* diamond cubic Si, Si(i), charge +1, spin 1/2, about C3v symmetry, nucleus: Si with 4 Si at 2.35 to 2.37 Å, 4.49 Å from the atom with the most spin, mean of 3 alike: r²SCAN on HSE06 geometries (remark: this charge is never the stable one) integrated spin magnetization in the atom's Voronoi volume 0.026 electrons
* 4H-SiC (P63mc), O(C)–Vac(Si) complex, 4H polytype, charge -1, spin 1/2, on the hexagonal site of C and the quasi-cubic site of Si, about C1 symmetry, nucleus: Si with 4 C at 1.83 to 1.91 Å, 1.83 Å from the atom with the most spin: HSE06 integrated spin magnetization in the atom's Voronoi volume 0.004 electrons, local s-channel spin population (PAW-sphere projection) -0.004 electrons, site-projected net spin of p character (PAW sphere) -0.009 electrons, integrated d spin density inside the atomic PAW sphere 0.009 electrons